Formula	Space group	Functional	Remark	Result
cubic KNaBaSn	F-43m	AM05	-	reciprocal of the direction-averaged inverse hole effective mass 0.469 mₑ
tetragonal Ba2IrH5	I4mm	DFT (LDA)	doubtful	reciprocal of the direction-averaged inverse hole effective mass 1.555 mₑ
tetragonal CaZnSSe	P-4m2	WC	doubtful	reciprocal of the direction-averaged inverse hole effective mass 1.363 mₑ
orthorhombic IrGaS	Pmn2_1	AM05	-	reciprocal of the direction-averaged inverse hole effective mass 0.309 mₑ
TlPbI3	R-3	DFT-PBEsol	-	reciprocal of the direction-averaged inverse hole effective mass 0.478 mₑ; G_Hill 2.51 GPa; E_VRH 7.14 GPa; stiffness matrix element C11 18.42 GPa; stiffness matrix element C12 14.90 GPa
tetragonal Cs2ZnGeTe4	I-42m	vdW-DF-C09	-	reciprocal of the direction-averaged inverse hole effective mass 0.448 mₑ
Al3P2As	P-4m2	SCAN	-	reciprocal of the direction-averaged inverse hole effective mass 0.371 mₑ
rhombohedral Hg3ZnSe3Te	R3m	DFT-HSE06	-	reciprocal of the direction-averaged inverse hole effective mass 0.111 mₑ
trigonal SrSnV2O8	P-3m1	LDA+U	doubtful	reciprocal of the direction-averaged inverse hole effective mass 1.937 mₑ
monoclinic Ga2AlTe3	C2/m	MVS	-	reciprocal of the direction-averaged inverse hole effective mass 0.665 mₑ
RbRhS2	R3m	DFT-r2SCAN	-	reciprocal of the direction-averaged inverse hole effective mass 1.302 mₑ
rhombohedral InScAl3N5	R3m	DFT (LDA)	-	reciprocal of the direction-averaged inverse hole effective mass 0.786 mₑ
CsYCdBr6	P312	DFT (LDA)	doubtful	reciprocal of the direction-averaged inverse hole effective mass 3.923 mₑ
orthorhombic Ga4AlAs2P3	Imm2	DFT-PBEsol	-	reciprocal of the direction-averaged inverse hole effective mass 0.207 mₑ; G_Hill 47.64 GPa; E_VRH 119.0 GPa; ν_VRH 0.248; Vickers hardness (empirical model) 7.194 GPa
LuZnPO	R-3m	SCAN+rVV10	-	reciprocal of the direction-averaged inverse hole effective mass 0.355 mₑ
tetragonal SrLiSF	P4/nmm	DFT-PBEsol	doubtful	reciprocal of the direction-averaged inverse hole effective mass 0.914 mₑ
monoclinic BaSr7Ge16	Pm	DFT-PBEsol	doubtful: the gap is so narrow that the bands may be inverted	reciprocal of the direction-averaged inverse hole effective mass 0.246 mₑ
orthorhombic Mg5CdTe2SSe3	Pmm2	DFT-r2SCAN	-	reciprocal of the direction-averaged inverse hole effective mass 0.424 mₑ
tetragonal AgCuZnSiS4	I-4	DFT-PBEsol	-	reciprocal of the direction-averaged inverse hole effective mass 0.455 mₑ; G_Hill 28.40 GPa; E_VRH 76.45 GPa; stiffness matrix element C11 106.8 GPa; stiffness matrix element C12 69.68 GPa
MnHfO3	R-3	vdW-DF-cx	doubtful	reciprocal of the direction-averaged inverse hole effective mass 4.125 mₑ
orthorhombic In5P4As	Imm2	r2SCAN+D3(BJ)	-	reciprocal of the direction-averaged inverse hole effective mass 0.161 mₑ
monoclinic Li4H2O2BrCl	Pm	EV93	doubtful	reciprocal of the direction-averaged inverse hole effective mass 0.752 mₑ
trigonal Ba2Al3InO8	P3	PBEsol+D3(BJ)	doubtful	reciprocal of the direction-averaged inverse hole effective mass 2.540 mₑ
tetragonal InGa5Sb6	P-4m2	mTASK	-	reciprocal of the direction-averaged inverse hole effective mass 0.069 mₑ
rhombohedral KGeH3	R3m	HLE17	-	reciprocal of the direction-averaged inverse hole effective mass 0.556 mₑ
monoclinic Rb2ThSnS4	P2/m	r2SCAN+SOC	doubtful	reciprocal of the direction-averaged inverse hole effective mass 0.561 mₑ
monoclinic Al2B4AsP3Sb2	Cm	DFT-PBEsol	-	reciprocal of the direction-averaged inverse hole effective mass 0.281 mₑ; G_Hill 73.23 GPa; E_VRH 178.1 GPa; maximum zone-centre phonon frequency ω_max of the modelled cell 704.3 cm⁻¹; energy of mixing ΔE_mix (reference states: AlB2P2Sb and AlB2As2Sb, both in space group P3m1) -23.14 meV per atom; ν_VRH 0.216
Sr2Sn	Fm-3m	DFT-r2SCAN	-	reciprocal of the direction-averaged inverse hole effective mass 0.567 mₑ
tetragonal Al2CO	P-4m2	mBJ	-	reciprocal of the direction-averaged inverse hole effective mass 0.766 mₑ
B2Al2PAs3	Cm	DFT (LDA)	-	reciprocal of the direction-averaged inverse hole effective mass 0.303 mₑ
trigonal Mg2Hg2SSe3	P3m1	DFT-r2SCAN	-	reciprocal of the direction-averaged inverse hole effective mass 0.281 mₑ
tetragonal Cd4SnSiO8	I-4	r2SCAN+D3(BJ)-ATM	-	reciprocal of the direction-averaged inverse hole effective mass 1.939 mₑ